orthorhombic In1 N3 Sc2 (Immm), (010) biaxial strain, ε = -0.8% | HSE06+BSE | refractive index at 589 nm including excitonic effects 3.068
orthorhombic Al5 Ti3 (Pmmm) | r²SCAN | mean density of states in a window of roughly ±0.2 eV centred on EF 0.530 states/eV per atom
tetragonal Cu2 Mo1 (I4/mmm) | HISS+SOC | theoretical bandgap energy 0.0 eV
C49 hafnium disilicide, under an applied pressure of 8 GPa | vdW-DF3-opt1 | mean density of states in a window of roughly ±0.2 eV centred on EF 0.208 states/eV per atom
Sc3ZnAl2 (P4/mmm), +3% biaxial strain in the (110) plane | r²SCAN (remark: without LO-TO splitting) | highest phonon wavenumber at q = 0 (without LO–TO splitting) 277 cm-1
tetragonal gadolinium vanadate (P4/nbm) | PBEsol+SOC | largest local magnetic moment (spin contribution) 6.741 μ_B | highest atom-resolved orbital moment mL in absolute value 0.014 μ_B
trigonal Cl6 Pb1 Rb1 Sb1 (P312), under an applied pressure of 1 GPa | r²SCAN (remark: without LO-TO splitting) | highest phonon wavenumber at q = 0 (without LO–TO splitting) 250 cm-1
monoclinic copper aluminum ditelluride (Pm), under an applied pressure of 0.5 GPa | PET-OMAD-S+D3(BJ) (machine-learned potential) (remark: doubtful) | cell volume per atom 23 Å^3/atom
monoclinic Cd1 O5 Si1 Sn1 (C2/c), -1.6% uniaxial strain parallel to [001] | r²SCAN | maximum distance from Cd to its first-shell neighbors 2.455 angstrom | mean strain normal to the load axis 0.195 %
hexagonal Cu3 Ni2 Zn1 (P6/mmm) | r2SCAN+rVV10 | enthalpy of formation 0.2 eV/atom
rhombohedral Al3 Pd1 Zr2 (R-3m) | PBEsol | wavenumber of the lowest-lying optical phonon at the Brillouin zone centre (negative if imaginary) 115.4 cm-1
rhombohedral Ca3 S8 Sn1 Sr3 (R-3m) | PBEsol | me* 0.35 m_0
Mg2SiGeBi4 (I-4) | LDA | theoretical bandgap energy 0.0 eV
monoclinic C2 Cs1 O2 (C2/m), +2.4% [010] uniaxial strain, lateral dimensions fixed | r²SCAN | wavenumber of the lowest-lying optical phonon at the Brillouin zone centre (negative if imaginary) 51.43 cm-1 | mean clamped-ion dielectric constant 2.609 | n_avg (long-wavelength limit, mean over directions) 1.615
hexagonal Au5 In1 (P-62m) | r²SCAN | c-axis resistivity scaling figure of merit (ρ0λ) 8.668 10⁻¹⁶ Ω m²
Al4GaN5 (Immm), -3.6% biaxial strain in the (001) plane | PBEsol | static relative permittivity 19